Computed values

DFT (PBE) predicts that Ag2Cu2OS [Cmm2] has an E_form of -0.20 eV atom⁻¹.
DFT (PBE) gives GeGaSbTe4 [I-4m2] an E_form of -0.02 eV atom⁻¹.
DFT (PBEsol) predicts that FeCu2 [Fm-3m] has an E_form of 0.72 eV atom⁻¹.
PBE+U predicts that Cs3Co2NiF9 [Cm] has an E_form of -2.64 eV atom⁻¹.
DFT-LDA predicts that InB7N8 [Cm] (remark: doubtful: it includes the strain energy of another functional's geometry) has an E_form of -1.09 eV atom⁻¹.
revPBE predicts that Pb2TiZrO6 [Amm2] (remark: doubtful: it includes the strain energy of another functional's geometry) has an E_form of -2.29 eV atom⁻¹.
MACE-MPA-0 (machine-learned potential) predicts that stannous oxide (SnO) [Fm-3m] (remark: doubtful: it includes the strain energy of another functional's geometry) has an E_form of -0.92 eV atom⁻¹. As measured, SnO (P4/nmm) has a formation enthalpy of -67.7 kcal/mol (291 K).
DFT (PBE) predicts that Li2ZnSnS4 [I-42m] has an E_form of -0.91 eV atom⁻¹.